DFT results

DFT (r2SCAN) gives Y$_2$CuN [Cmcm] an interband ε2 (0.5 eV) of 21, an interband ε2 (0.75 eV) of 23, an interband ε2 (1 eV) of 21, an interband ε2 (1.25 eV) of 17, an interband ε2 (1.5 eV) of 14 and an interband ε2 (2 eV) of 8.8.

r²SCAN+rVV10 gives La3NSe2 [C2/c] an interband ε2 (3 eV) of 3.4 and an interband ε2 (5 eV) of 8.1.

DFT (r2SCAN) predicts that TaFe$_4$Pt [F$\bar{4}$3m] has an interband ε2 (3 eV) of 13 and an interband ε2 (5 eV) of 11.

DFT (r2SCAN) predicts that La2Ga3Al [Fmmm] has an interband ε2 (0.5 eV) of 9.8, an interband ε2 (0.75 eV) of 11, an interband ε2 (1 eV) of 13, an interband ε2 (1.25 eV) of 17, an interband ε2 (1.5 eV) of 28 and an interband ε2 (2 eV) of 14.

DFT (r2SCAN) predicts that Ni$_5$SnS [P4/mmm] has an interband ε2 (3 eV) of 8.1 and an interband ε2 (5 eV) of 7.8.

DFT (r2SCAN) gives LaPdZn$_{11}$ [C2/m] an interband ε2 (3 eV) of 11 and an interband ε2 (5 eV) of 5.9.

DFT (r2SCAN) gives MgAuZn2 [Pmmn] an interband ε2 (3 eV) of 13 and an interband ε2 (5 eV) of 2.7.

DFT (r2SCAN) predicts that Sr$_3$Pd$_2$ [P4/mbm] has an interband ε2 (0.5 eV) of 51, an interband ε2 (0.75 eV) of 33, an interband ε2 (1 eV) of 26, an interband ε2 (1.25 eV) of 30, an interband ε2 (1.5 eV) of 18 and an interband ε2 (2 eV) of 12.

DFT (r2SCAN) predicts that La$_2$Rh$_2$Zn [P4/mbm] has an interband ε2 (0.5 eV) of 81, an interband ε2 (0.75 eV) of 44, an interband ε2 (1 eV) of 33, an interband ε2 (1.25 eV) of 33, an interband ε2 (1.5 eV) of 32 and an interband ε2 (2 eV) of 23.

r²SCAN+rVV10 gives CaMgBi$_2$ [P4/nmm] an interband ε2 (3 eV) of 17 and an interband ε2 (5 eV) of 7.3.

DFT (r2SCAN) gives ScWSi [Pnma] an interband ε2 (0.5 eV) of 32, an interband ε2 (0.75 eV) of 24, an interband ε2 (1 eV) of 26, an interband ε2 (1.25 eV) of 25, an interband ε2 (1.5 eV) of 23 and an interband ε2 (2 eV) of 20.

DFT (r2SCAN) predicts that Ba$_4$Ag$_2$O [I4/mmm] has an interband ε2 (3 eV) of 6.2 and an interband ε2 (5 eV) of 3.7.

DFT (r2SCAN) predicts that Na4Pt3 [P6/mmm] has an interband ε2 (3 eV) of 7.7 and an interband ε2 (5 eV) of 3.5.

DFT (r2SCAN) predicts that Mg8PtBi2 [C2/m] has an interband ε2 (3 eV) of 13 and an interband ε2 (5 eV) of 3.9.

r²SCAN+rVV10 gives Sn$_4$As$_3$Se [C2/m] an interband ε2 (0.5 eV) of 72, an interband ε2 (0.75 eV) of 24, an interband ε2 (1 eV) of 6.8, an interband ε2 (1.25 eV) of 4.5, an interband ε2 (1.5 eV) of 12 and an interband ε2 (2 eV) of 46.

DFT (r2SCAN) predicts that ScZr [Cmcm] has an interband ε2 (0.5 eV) of 28, an interband ε2 (0.75 eV) of 30, an interband ε2 (1 eV) of 29, an interband ε2 (1.25 eV) of 26, an interband ε2 (1.5 eV) of 28 and an interband ε2 (2 eV) of 30.